Simulation summary

We ran r²SCAN on Mg3S2Se (Cm) and found that its volume is 23.7 Å³ per atom.

We ran HSE12s on PdAu2Sn6 (C2/m) and found that its density of states within about 0.2 eV of the Fermi level is 0.345 states/eV per atom.

When Se substituting for Cl in Sn2F3Cl (P213) (1 in 4) is calculated with HSE12s, the theoretical widest gap near the Fermi level is 3.148 eV, the theoretical gap between filled and empty levels is 0.000 eV, the net spin moment of the cell is 1 μB and the largest spin moment on one atom is 0.511 μB.

When the (100) surface of CoPSe (Pca21) (11.0 Å film) is calculated with r2SCAN+rVV10, the surface energy is 1.42 J/m².

When the Rh_Pt⁰ defect in Rh5Pt (P-62m) (36-atom cell, Rh-rich) is calculated with HSE (remark: doubtful: it includes the strain energy of another functional's geometry), the defect formation energy is 0.61 eV.

As measured, undoped CuGaSe2 (chalcopyrite, I-42d) has a band gap of 1.65 eV (298 K). We ran N12-SX on Tl substituting for Ga in chalcopyrite CuGaSe2 (I-42d) (25% Tl) and found that its theoretical widest gap near the Fermi level is 0.779 eV and its theoretical gap between filled and empty levels is 0.779 eV.

We ran r²SCAN on the v_Pt⁰ defect in EuPtSi (P213) (24-atom cell) and found that its density of states within about 0.4 eV of the Fermi level is 2.162 states/eV per atom, its spin polarisation near the Fermi level is 87.74 %, its net spin moment of the cell is 55.76 μB and its largest spin moment on one atom is 6.860 μB.

We ran GGA-PBEsol on YSc2N3 (Pmmn) and found that its theoretical gap between filled and empty levels is 0.000 eV.